{"formula": "Si substituting for Ni at the coincidence interface of NiAl(110) with bcc Ta(110)", "case": "preferred site, one solute per 0.70 nm², interface cell of 2:3 surface cells, relative rotation 0°, strain applied to Ta 0.1% and 0.1%", "xc": "r2SCAN meta-GGA", "remark": "an idealized interface, with no sites tried inside the Ta; a lower, rearranged form isn't counted", "distance from the Si solute to the nearest Ni atom [angstrom]": 2.24, "distance from the Si solute to the nearest Al atom [angstrom]": 2.39, "distance from the Si solute to the nearest Ta atom [angstrom]": 2.45, "Bader partial charge of the Si impurity atom [e]": -1.68, "Voronoi volume V_V of solute Si [Å³]": 14.2}